Calculated properties

We ran DFT (PBEsol) on BSi<sub>2</sub>As (#122) ((001) plane strained biaxially by +1.5%) and found that its cell volume per atom is 16.5 Å³ per atom.

We ran rVV10 on As4O2Se3S (P1) and found that its cell volume per atom is 22.1 Å³ per atom.